Calculated properties

Formula & Symmetry & Method & Result \\
\hline
tetragonal intermetallic NiRu2Zn & P4/mmm & GGA-PBEsol & elastic stiffness c13 210.2 GPa; elastic stiffness c33 275.1 GPa; elastic stiffness c44 130.2 GPa; isotropic Poisson ratio (VRH) 0.393; longitudinal sound speed in the polycrystalline material 5.442 km s⁻¹; polycrystalline shear wave velocity 2.284 km s⁻¹ \\
monoclinic InGaAl2As3Sb & P2_1 & GGA-PBEsol & shortest Al–neighbor distance in the first coordination shell 2.455 angstrom; longest Al–X distance (X = first-shell neighbor) 2.631 angstrom \\